{"compound": "4H-SiC", "space_group": "P63mc, no. 186", "system": "substitutional vanadium on the Si site neighboring substitutional Mg on the Si site, 4H polytype, charge +1, Cs symmetry, local vibrational mode: the 2nd highest of 4, mostly of atoms other than the defect's Mg, in a phonon gap", "method": "r2SCAN", "squared amplitude of the normalised mass-weighted eigenvector on a C atom 2.11 Å from the defect Mg, larger of 2 such values": 0.31, "kinetic energy distribution (KED) fraction for one carbon atom 2.09 Å from the defect's magnesium": 0.21, "squared amplitude of the normalised mass-weighted eigenvector on a C atom 2.11 Å from the defect Mg, smaller of 2 such values": 0.10, "fraction of the mode's kinetic energy localized on the defect's Mg atom": 0.07}
{"compound": "wurtzite GaN", "space_group": "P63mc", "system": "B on Ga's site next to Sc on Ga's site, charge 0, Cs symmetry, local vibrational mode: the 5th highest of 6, in a phonon gap", "method": "r2SCAN", "modal KE fraction (N neighbour, 1.75 Å from defect B)": 0.42, "modal KE fraction (N neighbour, 1.61 Å from defect B)": 0.18, "fraction of the mode's kinetic energy localized on the defect's B atom": 0.11, "modal KE fraction (N neighbour, 1.64 Å from defect B)": 0.05, "modal KE fraction (N neighbour, 1.65 Å from defect B)": 0.04}
{"compound": "zinc-blende InP", "system": "antisite P on the In sublattice neighboring antisite P on the In sublattice, charge +2, Cs symmetry, local vibrational mode: the 4th highest of 12 found about its light atoms, shared by the defect's P and P", "method": "r2SCAN", "remark": "the defect has a further local mode, which wasn't calculated; further local modes may be missing; may depend on the cell's size and k-points", "E_kin(atom)/E_kin(mode) for one P at 2.25 Å from the defect P": 0.03, "E_kin(atom)/E_kin(mode) for one P at 2.23 Å from the defect P": 0.03, "angle of the motion from a ⟨110⟩ direction for the defect's P with the shorter distance to its nearest P [degrees]": 2}
{"compound": "theta-Al2O3", "system": "interstitial H neighboring substitutional Si on the Al site, charge 0, C1 symmetry, local vibrational mode: the 2nd highest of 3", "method": "r2SCAN", "fraction of the mode's kinetic energy localized on the defect's H atom": 0.97}